Computed values

SiGe2 in P-6m2 | PET-MAD-S 1.6 (machine-learned potential) | ΔE_f 0.02 eV atom⁻¹
hafnium zirconium tin sulfide HfZrSn2S8 in P3m1 | PBE+D3(BJ) | unit-cell parameter a 3.641 Å | c 23.30 Å | mass density 4.739 g/cm^3 | average nearest-neighbor distance ⟨d_NN⟩ 2.563 Å | shortest Hf nearest-neighbour distance 2.544 Å | longest Hf bond length in the first coordination shell 2.546 Å
In6AlAs4Sb3 in R3m, -1% (0001) biaxial strain | DFT (PBE) | strain component in the direction normal to (0001) 0.587 %
Hf5ZrC2N4 in P-3m1 | MACE-MPA-0 (machine-learned potential) (remark: without LO-TO splitting) | ω_max(Γ) 603 cm-1